Simulation summary

compound & space group & case & theory & remark & result \\
\hline
zinc-blende Si$_{0.5}$Ge$_{0.5}$ & F$\bar{4}$3m, no. 216 & complex formed by antimony incorporated on the silicon sublattice and the oxygen interstitial, an ordered alloy, charge -1, atom: Sb with 4 Ge at 2.59 to 2.63 Å and 1 O at 2.63 Å, part of the defect & HSE06 ΔSCF on r²SCAN geometries & such values missed their lab check, which had only other elements; one k-point can split like atoms by about 0.3 eV & Sb 3d XPS chemical shift vs. Sb on the Si site (q = +1) -0.69 eV \\
rutile GeO$_{2}$ & - & complex formed by aluminum incorporated on the germanium sublattice and antimony incorporated on the germanium sublattice, charge 0, atom: Sb with 6 O at 1.93 to 1.97 Å, part of the defect & PBEsol ΔSCF on r²SCAN geometries & such values missed their lab check, which had only other elements & Sb 3d XPS chemical shift vs. Sb on the Ge site (q = +1) -0.41 eV \\
Ge & - & complex formed by a boron substitutional and an antimony substitutional, at the measured lattice, charge 0, atom: Sb with 1 B at 2.33 Å and 3 Ge at 2.65 Å, part of the defect & PBEsol ΔSCF on r²SCAN geometries & such values missed their lab check, which had only other elements; one k-point can split like atoms by about 0.3 eV & Sb 3d XPS chemical shift vs. Sb on the Ge site (q = +1) -0.21 eV \\